First-principles data

In experiments on ScB12 (phase not stated) at ambient pressure, the band gap is 0 eV (a metal, no gap).
Task: estimate the SCAN result for cubic scandium dodecaboride (1.5 GPa).
Answer: calculated band gap 0.0 eV

Task: estimate the hybrid DFT (HSE06) result for cubic Y$_2$AuMg intermetallic (Fm-3m, #225) ((111) biaxial strain, ε = +1%).
Answer: calculated band gap 0.0 eV

Task: estimate the HSE06+D3(BJ) result for triclinic C$_9$H$_5$N (P-1, #2) (1 GPa).
Answer: calculated band gap 3.9 eV

Task: estimate the hybrid DFT (HSE06) result for orthorhombic barium palladium germanide (BaPd$_3$Ge) (Imma, #74).
Answer: calculated band gap 0.0 eV

Task: estimate the DFT (LDA) result for cubic CuAg$_3$ intermetallic (Pm-3m, #221).
Answer: calculated band gap 0.0 eV

Task: estimate the DFT (LDA) result for tetragonal Sr$_2$MgAg$_4$Ga$_3$ intermetallic (P-4m2, #115).
Answer: calculated band gap 0.0 eV

Experiment gives PuAl2 (MgCu2 type, Fd-3m) a band gap of 0 eV (metallic, no gap).
Q: What does HISS give for hexagonal PuAl$_2$ intermetallic (P6/mmm, #191) (remark: not the ground state)?
A: The calculated band gap is 0.0 eV.

Task: estimate the hybrid DFT (HSE06) result for tetragonal MgGa$_2$GeN$_4$ (I-42m, #121).
Answer: calculated band gap 3.5 eV

Q: What does DFT (PBEsol) give for monoclinic Hf$_4$ZrTiN$_4$O$_6$ (Cm, #8)?
A: The calculated band gap is 2.2 eV.

Task: estimate the DFT (r2SCAN) result for orthorhombic magnesium lead zinc selenide (Mg$_2$Pb$_2$ZnSe$_5$) (Imm2, #44).
Answer: calculated band gap 1.5 eV

Task: estimate the r2SCAN+D3(BJ) result for TiPt2S4Te2 (C2/m).
Answer: calculated band gap 0.3 eV

Q: What does optB88-vdW give for monoclinic C$_{14}$H$_{24}$Sn$_2$ (C2/m, #12) (same cell size and shape as C$_{14}$H$_{24}$Ge$_2$)?
A: The calculated band gap is 4.6 eV.

Q: What does hybrid DFT (HSE06) give for cubic lithium palladium antimonide (LiPd$_2$Sb) (Fm-3m, #225) (same cell size and shape as YPd$_2$Sb)?
A: The calculated band gap is 0.0 eV.

Q: What does DFT (r2SCAN) give for PbHfS3 (R-3) (on the lattice of BaHfS3)?
A: The calculated band gap is 1.7 eV.

Q: What does r2SCAN+SOC give for rhombohedral niobium molybdenum lead germanide (Nb$_3$Mo$_3$PbGe) (R3, #146) (uniaxial [0001] strain of +2%)?
A: The calculated band gap is 0.0 eV.

Q: What does hybrid DFT (HSE06) give for Sn3GeN2 (P63/mmc)?
A: The calculated band gap is 0.0 eV.

Task: estimate the HSEsol result for triclinic C$_6$H$_{12}$O$_2$ (P-1, #2).
Answer: calculated band gap 7.1 eV

Task: estimate the hybrid DFT (HSE06) result for hexagonal Nb$_2$Sn intermetallic (P6$_3$/mmc, #194).
Answer: calculated band gap 0.0 eV

Task: estimate the DFT (PBEsol) result for tetragonal Pd$_7$Al intermetallic (I4/mmm, #139) (same cell size and shape as Ag$_7$Al).
Answer: calculated band gap 0.0 eV

In the lab, unstrained LaSb (NaCl type, Fm-3m) shows a band gap of 0 eV (a metal, no gap).
Q: What does DFT (PBEsol) give for tetragonal lanthanum antimonide (P4/mmm, #123) (same cell size and shape as PuSb)?
A: The calculated band gap is 0.0 eV.

Q: What does rev-vdW-DF2 give for In2HfSe3 (P21/m) (remark: doubtful: the gap is so narrow that the bands may be crossed or inverted)?
A: The calculated band gap is 0.0 eV.

Q: What does OFR2 give for monoclinic molybdenum chromium carbide (Mo$_2$Cr$_2$C$_3$) (C2/m, #12) (uniaxial [010] strain of -0.75%)?
A: The calculated band gap is 0.0 eV.

Q: What does HSE12s give for monoclinic CrPd$_6$Au$_2$ intermetallic (C2/m, #12) (remark: not the ground state)?
A: The calculated band gap is 0.0 eV.

Q: What does GW (G₀W₀@r2SCAN) give for orthorhombic Cd$_2$AlNS$_2$ (Cmc2$_1$, #36)?
A: The calculated band gap is 2.7 eV.

Task: estimate the hybrid DFT (HSE06) result for Co2Ag3Cu3 (Amm2) (+1.5% shear strain between [010] and [001]).
Answer: calculated band gap 0.0 eV

Q: What does DFT (PBEsol) give for RbKCu4Cl4I2 (Pm) (+4.5% biaxial strain in the (100) plane)?
A: The calculated band gap is 1.9 eV.

Task: estimate the B3PW91 result for monoclinic Pb$_2$Cd$_4$Se$_3$Te$_3$ (Cm, #8) (1.5 GPa).
Answer: calculated band gap 1.8 eV

Q: What does PBEsol+DMFT give for orthorhombic Ti$_5$C$_2$N$_3$ (Immm, #71)?
A: The calculated band gap is 0.0 eV.

Task: estimate the rSCAN result for cubic hafnium rhodium boride (HfRh$_3$B) (Pm-3m, #221).
Answer: calculated band gap 0.0 eV

Task: estimate the hybrid DFT (HSE06) result for monoclinic yttrium chromium boride (Y$_2$Cr$_2$B$_3$) (C2/m, #12) (same cell size and shape as Y$_2$Cr$_2$C$_3$).
Answer: calculated band gap 0.0 eV

Q: What does hybrid DFT (HSE06) give for rhombohedral Mg$_4$PdAu$_2$ intermetallic (R-3m, #166)?
A: The calculated band gap is 0.0 eV.

Q: What does DFT (r2SCAN) give for LuZrInAl (P4mm)?
A: The calculated band gap is 0.0 eV.